First-principles data

At the DFT (r2SCAN) level, zincblende GaN with 41.7% Lu cation substitution (relaxed lattice parameters and positions (zero stress), one Ga28Lu20N48 SQS, no configurational averaging) (remark: not checked against measurements) shows an energy difference from the wurtzite phase, E − E_wurtzite of 73.4 meV per formula unit.
At the DFT (PBEsol) level, CaZrO3 in its perovskite form ((111)-oriented film under -2% biaxial strain, space group P21/c, pseudocubic setting with a ≤ b ≤ c) (remark: the same calculation in PBEsol on the r2SCAN+rVV10 structure missed its lab check) shows a high-frequency dielectric constant along a of 4.62, an ε∞ along b of 4.72 and an ε^∞_cc of 4.72.
At the r2SCAN + Landauer transport level, the Rh-Rh contact between fcc (111) faces with interfacial H at 7.1 at/nm² (from bottom to top, no twist between close-packed directions, aligned leads) (remark: this method missed its lab check on sharp joins of pure metals; an idealized interface; it has moments that may be an artifact) shows a resistance–area product (RA) of 0.0522 fΩ m², a ⟨R⟩, average electron reflection probability of 10.3 % and a G/A (Landauer) of 1.982 ×10¹⁵ S/m².
At the HSE06 (partly with r2SCAN force constants) + T-matrix and Boltzmann transport level, W on Al's site in zinc-blende AlAs in F-43m (charge +1, 2 unpaired electrons, no free-carrier scattering, 1e20 defects/cm³) (remark: the same calculation in r2SCAN missed its lab check on dopants that give free carriers; the defect's scattering is probably a little low; leaves out scattering by the defect's spin or reorientation) shows a LTC at room temperature with a 20 nm boundary MFP of 6.92 W m-1 K-1, a LTC at room temperature with a 100 nm boundary MFP of 13.6 W m-1 K-1 and a LTC at room temperature with a 1000 nm boundary MFP of 21.1 W m-1 K-1.
At the r2SCAN+rVV10 on rescaled rev-vdW-DF2 geometries level, Mg in place of one Al atom in the top plane of the Al-terminated Al3Ta(110) surface (remark: the same calculation in rev-vdW-DF2 missed its lab check on pure metals) shows a Mg-for-Al substitution energy vs. solid magnesium and aluminum of 0.34 eV and an energy of segregation from the corresponding site 5.3 Å deep to this site (negative if favorable) of -0.74 eV.
At the DFT (LDA) level, defective anatase TiO2 (16 f.u. cell, 4 Ti → Ta, 1 Ti vacancy) (energetically preferred among sampled configurations, mechanically free, C2 structure, axes a ≤ b of the anatase parent cell) (remark: not checked against measurements; functionals disagree on whether it's polar; the cell is polar, so this may be a frozen ferroelectric's response; includes local shifts around the defects) shows a polarization estimated from nominal ionic charges of 2.1 μC/cm².
At the DFT (r2SCAN) level, Ta at the Si position in tetragonal moly disilicide (MoSi2) in I4/mmm, No. 139 shows a q_Bader(Ta) of 1.04 e, a Ta site moment, m(Ta) of 0.0 μB, an Ω_rel of 8.8 Å³, a d_min(Ta-Mo) of 2.64 Å and a d_min(Ta-Si) of 2.65 Å.
At the transition-state theory on ωB97M(2)//PBE0-D3(BJ) level, the gas-phase reaction SnH3(NHMe) → SnH4 + HN=CH2 (remark: not checked against measurements) shows a log10(k∞/s⁻¹) at 200 °C of -18.2, a log10(k∞/s⁻¹) at 300 °C of -12.8 and a log10(k∞/s⁻¹) at 400 °C of -9.0.
According to PBE0-D3(BJ)//ωB97X-D3(BJ), gaseous TiI4 (name: titanium tetraiodide) (remark: not checked against measurements; probably a little low, as the bonds to iodine come out too short) has an EA_v of 2.64 eV and an anion VDE of 3.22 eV.
At the r2SCAN (VASP) level, O_C at the (4,1) SF on (0001) in hexagonal carborundum (SiC) in P63mc, No. 186 (4H stacking, Zhdanov indices ordered towards the Si face, total charge 0 e) shows a Bader charge on O at the site closest to the fault plane of -1.7 e, a closest oxygen–silicon contact at the position nearest the plane of the fault of 1.867 Å, a distance of the O atom from its nominal position when occupying the site nearest the fault plane of 0.29 Å, a Bader charge on O in the bulk-like region far from the fault of -1.7 e, a smallest oxygen–silicon separation well away from the fault of 1.676 Å and an O off-site displacement (far from the fault plane) of 0.71 Å.
According to r2SCAN-D4//ωB97X-D3(BJ), the gas-phase ligand-exchange reaction SiCl4 + AlI3 → SiCl3I + AlClI2 (remark: not checked against measurements) has an activation enthalpy at 298 K relative to the separated reactants on the singlet surface of 73.8 kJ mol⁻¹.
At the DFT (PBEsol) level, the band of the O-H stretch of OH bonded to Hf (one mode per cell) at the reacting site before the step O-H* + HfCl4 → O-HfCl3* + HCl on hydroxylated monoclinic HfO2(-111), with 2.3 terminal OH and 2.3 bridging OH per nm² (1.3 nm² cell) (remark: such values missed their lab check in r2SCAN+rVV10) shows a wave number (harmonic) of 3703 1/cm.